DFT results

1. baddeleyite-type tantalum oxide nitride, (011) face: DFT (r2SCAN) surface energy 1.8 J/m2
2. Si: silicon with 1 B and 1 F added, and 3 Si removed, in charge state −1, structure fde0d0: PBEsol energy from the start -0.58 eV
3. Ba2PtBi in Fm-3m: DFT (r2SCAN) largest atomic moment 0.18 μB, magnetisation 0.04 T, size of the spin polarisation at Fermi level 51 %, lead of parallel spins over the best other order 7 meV per magnetic atom
4. LiMgPdSb in F-43m, (100) surface: r²SCAN+rVV10 surface energy 0.8 J/m2
5. Y2Re2Al in Cmce: DFT (r2SCAN) volume 21 Å³/atom
6. Os(0001) at +2% strain, 38 °C, 100 Pa: PBE (remark: counted from water less hydrogen) energy of adsorbed O -0.21 eV
7. AcNiSi in P4/nmm, (001) surface, no spin: r²SCAN+rVV10 surface energy 0.5 J/m2
8. Ba2InSbTe5 in Cmc21: DD-RSH-CAM with spin-orbit coupling computed excess of the least direct gap over the band gap by DD-RSH-CAM 0.25 eV